First-principles data

Crystal, Space group, Method, Remark, Harmonic mean of the directional hole effective masses [m_0]
ordered NaTa₀.₅Nb₀.₅O₃, "R3, no. 146", r²SCAN, doubtful, 4.375